| Formula | Symmetry | Case | Method | Remark | Result | measured |
|---|---|---|---|---|---|---|
| Sc₃RhAl₃Si₂ | P6̄2m | (101̄0) face, slab thickness = 11.4 Å | vdW-DF-cx | doubtful: it includes the strain energy of another functional's geometry | E_surf 1.8 J/m2 | - |
| Pb₃SnSeTe₃ | Pmm2 | neutral tellurium self-interstitial (Teᵢ), 32-atom cell, μ_i = μ_i(pure element) | r²SCAN | - | E_f 1.4 eV | - |
| CaO₄ | P2/m | - | PBEsol | - | shortest interatomic contact 1.246 Å | - |
| wolframite-type NiMoO₄ | P2/c | titanium substituting for molybdenum (Ti_Mo), sublattice concentration 1/8 | LDA | not the ground state; doubtful: it includes the strain energy of another functional's geometry | ΔE_sub -1.9 eV | - |
| Hg₄ZnSe₂Te₃ | R3m | (112̄0) face, slab thickness = 6.6 Å | HISS | - | ionization potential 5.8 eV | - |
| Sn2PtSe6 | P-31m | - | rVV10 | - | volume per atom 26 Å3/atom | - |
| Mg₃Y₃Pt₂Al | P6̄2m | (101̄0) face, slab thickness = 6.4 Å | HSE06 | doubtful | electronic density of states near the Fermi level (within about 0.2 eV) 0.553 states/eV per atom | - |
| Ca₂Hf₃O₈ | C2/m | (100) face, slab thickness = 15.7 Å | r2SCAN+rVV10 | - | electron affinity χ 0.5 eV | - |
| wurtzite ZnSe | - | scandium substituting for zinc (Sc_Zn), sublattice concentration 1/24 | LDA | doubtful: the moment doesn't fit the electron count, so bands are partly filled on this k-mesh | net spin magnetic moment per cell 0.662 Bohr magnetons; max. atomic spin moment m_s 0.356 Bohr magnetons | - |
| ReSi₅N₈ | P1 | short dopant–dopant distance | r²SCAN | doubtful: the reference from which the result counts may be unsound | E_int of the pair (< 0 for attraction) -1.516 eV | - |
| LiLuF₄ | I4₁/a | (001) face, slab thickness = 10.5 Å | r2SCAN+SOC | - | computed smallest direct gap 6.727 eV | bulk LiLuF4 (scheelite, I41/a): band gap 11.0 eV |
| ScAl₂B₃N₆ | Cm | tin substituting for aluminum (Sn_Al) (site 2 of 2), sublattice concentration 1/6 | PBEsol | - | ΔE_sub 5.7 eV | - |
| Ni6In2SnSb | P2 | Al substituting for In (site 2 of 2), 1 in 6 | r²SCAN | - | lattice parameter a 4.150 Å; cell length b 7.180 Å; c-axis lattice parameter 5.096 Å; doped-site bond distance d_avg, averaged over the 8 nearest neighbours 2.599 Å; lattice volume change on a per-atom basis -1.233 % | - |
| Ti₆CuGa₂ | P6̄2m | (101̄0) face, slab thickness = 18.8 Å | r²SCAN | - | E_surf 2.2 J/m2 | - |
| Ta₃Al₂C | P4₁32 | cadmium substituting for aluminum (Cd_Al), sublattice concentration 1/8 | PBEsol | - | ΔE_sub 0.9 eV | - |
| Hf₃Ta₂NbC₆ | P3̄m1 | lead substituting for hafnium (Pb_Hf) (site 2 of 2), sublattice concentration 1/9 | r2SCAN+SOC | - | electronic density of states near the Fermi level (within about 0.4 eV) 0.278 states/eV per atom | - |